DFT results

Crystal; Space group; System; Method; Remark; ΔE_sub [eV]
ZrCo2; Fd-3m; Sc substituting for Zr, 1 in 8; PBE; doubtful: it includes the strain energy of another functional's geometry; -0.11
ZrTi3Si4; Cmc21, No. 36; substitutional Al on the Si site (site 3 of 3), 1 in 16; PBE; -; 0.83
In2NP; P3m1, No. 156; substitutional C on the N site, 1 in 9; revPBE+D3(BJ); -; 1.85
titanium aluminium carbide 312 MAX phase; -; substitutional Zr on the Ti site (3-fold site), 1 in 24; r2SCAN; -; 0.45
Ga2AsSb; Pmm2, No. 25; substitutional Sn on the As site (site 1 of 2), 1 in 6; PBE; -; 1.09
TaCd3; P4/mmm, No. 123; substitutional W on the Ta site, under +0.5% of biaxial strain in the (001) plane, 1 in 8; PET-OMat-S (machine-learned potential); -; 1.07
LuScSi2O7; C2, No. 5; substitutional F on the O site (site 3 of 4), 1 in 21; RPBE; doubtful: it includes the strain energy of another functional's geometry; 2.21
Sr2TiNbO6; P4/mmm; Hf substituting for Ti, 1 in 4; PBEsol; doubtful: the cell's symmetry or starting geometry may have kept it from a lower structure; -0.23
TaWSi4; C2/m, No. 12; substitutional Ti on the Ta site, 1 in 6; PET-OMAD-S (machine-learned potential); -; -0.13
GaAlSbAs; R3m, No. 160; substitutional Si on the Sb site, 1 in 7; PET-MAD-S 1.6 (machine-learned potential); -; 0.66
diamond cubic Si; Fd-3m; As substituting for Si, 1 in 32; SevenNet-l3i5 (machine-learned potential); -; 0.54
SnSi5Ge6; P3m1, No. 156; substitutional Bi on the Sn site, 1 in 4; PET-OMat-S (machine-learned potential); -; 0.79
2H-SnS2; P-3m1; Al substituting for Sn, under -1.2% of biaxial strain in the (0001) plane, 1 in 9; LDA; -; -0.94
Zr2Ga; I4/mcm, No. 140; substitutional Zn on the Ga site, 1 in 8; PET-MAD-S 1.6 (machine-learned potential); -; 0.94
Ga2AlP3; P3m1; Ge substituting for Ga (site 1 of 2), 1 in 8; SevenNet-0 (machine-learned potential); -; 0.79
W2MoN3; Cm, No. 8; substitutional vanadium on the Mo site, 1 in 6; PET-MAD-S 1.6 (machine-learned potential); -; -2.08
LiCl; R-3m; Cd substituting for Li, under +1% of biaxial strain in the (111) plane, 1 in 16; MACE-MPA-0 (machine-learned potential); -; 2.61
SnGe4STe4; Cm, No. 8; substitutional Bi on the Te site (site 4 of 4), 1 in 12; PBE; doubtful: it includes the strain energy of another functional's geometry; 0.94
ScAlN2; C2/m; Ga substituting for Al, under +1% of biaxial strain in the (001) plane ({311} on the underlying cubic axes), 1 in 8; PBEsol; -; 2.17
IrAl3; Pm-3m, No. 221; substitutional Ni on the Ir site, 1 in 8; revTPSS; doubtful: it includes the strain energy of another functional's geometry; 1.03
thortveitite (scandium pyrosilicate); C2/m, No. 12; substitutional Ti on the Sc site, 1 in 10; RPBE; doubtful: it includes the strain energy of another functional's geometry; 2.36
Cd2Be3S4Te; Cm, No. 8; substitutional Cl on the S site (site 1 of 4), 1 in 12; MACE-MPA-0 (machine-learned potential); -; 0.59
WMoSe4; -; substitutional Sb on the Se site (next to 2 Mo and 1 W) in a sheet, 1 in 24; PBEsol; -; 2.11
MoN2; P63/mmc; Nb substituting for Mo, 1 in 8; PBEsol; -; -0.35
Ga3AsSb2; I-4m2, No. 119; substitutional Si on the As site, 1 in 5; r2SCAN; -; 1.26
IrCuAl2; Cmme, No. 67; substitutional In on the Al site (12-fold site), under +1.2% of biaxial strain in the (010) plane (on the ordered crystal's own axes), 1 in 16; PBE; doubtful: it includes the strain energy of another functional's geometry; 2.00
TaNbSe2Te2; P-6m2, No. 187; substitutional Al on the Nb site, 1 in 4; PBE; doubtful: it includes the strain energy of another functional's geometry; 1.99
TiNiSi4; R-3m; Ge substituting for Si (7-fold site), 1 in 16; AM05; doubtful: it includes the strain energy of another functional's geometry; 0.36
Sn2CSi; P-4m2, No. 115; substitutional Ga on the Sn site, 1 in 16; LAK; doubtful: it includes the strain energy of another functional's geometry; -0.16
GaAlNP; R3m, No. 160; substitutional Ge on the Al site, 1 in 7; r²SCAN+D3(BJ); doubtful: it includes the strain energy of another functional's geometry; 1.62
SrGe2; P-3m1; Ca substituting for Sr, 1 in 9; r2SCAN; doubtful: it includes the strain energy of another functional's geometry; 0.21
MgCuAs; P4/nmm, No. 129; substitutional Te on the As site, 1 in 8; PBEsol; -; 0.84